DFT results

Formula & Symmetry & Case & Theory & Minimum H-Y bond distance at the defect in the 80-site cell with one k-point [angstrom] & Mean F–Y distance over 2 neighbors of the defect F atom in a 80-site cell with one k-point [angstrom] \\
\hline
cubic Y2O3 & Ia-3 & F on O's site next to interstitial H, charge 0, C1 symmetry & RPBE at r²SCAN's lattice & 2.178 & 2.374 \\